DFT-r2SCAN gives orthorhombic In2GaAsP2 (No. 44) a volume of 24.7 Å³ per atom.
DFT-r2SCAN gives tetragonal MnNiCu2 (No. 119) a volume of 11.8 Å³ per atom.
DFT-HSE06 predicts that Cd3Zn2Se4Te (Imm2) has a volume of 27.6 Å³ per atom.
DFT (LDA) predicts that orthorhombic Ta3NbC2N2 (No. 25) (remark: doubtful: it includes the strain energy of another functional's geometry) has a formation energy of -1.04 eV per atom.
DFT-r2SCAN predicts that orthorhombic GaAlB2Sb4 (No. 38) has a volume of 23.4 Å³ per atom.
rVV10 gives triclinic Ti3Te4S2 (No. 1) (remark: doubtful: the cell and its end members may not have kept one structure) an energy of mixing from TiTe2 and TiS2 in the R3m structure of -5.483 meV/atom.
BEEF-vdW predicts that orthorhombic Nb3CuAu2Zn6 (No. 65) has a density of states within about 0.4 eV of the Fermi level of 0.430 states/eV per atom and an energy of mixing from NbCuZn2 and NbAuZn2 in the P4/mmm structure of -6.140 meV/atom.
DFT-PBEsol gives monoclinic CuAlSeS (No. 9) a mean electron effective mass of 0.16 electron masses.
DFT (LDA) gives Ga4Te3Se (Pm) a volume of 28.0 Å³ per atom.
r²SCAN+D3(BJ) gives monoclinic In2Ga2Se3Te (No. 8) (-1% biaxial strain in the (100) plane) a lowest optical phonon at the zone centre (negative if imaginary) of 44.12 cm⁻¹.
PBEsol+D3(BJ) predicts that tetragonal KLiTe (No. 129) has a calculated band gap of 2.77 eV.
PET-OMAD-S (machine-learned potential) gives tetragonal AgAl7 (No. 123) (remark: without LO-TO splitting) a highest zone-center phonon frequency of 294 cm⁻¹.